When Al1 N4 Y3 (Cm, #8) is calculated with r²SCAN, the effective mass of electrons is 0.33 m_e.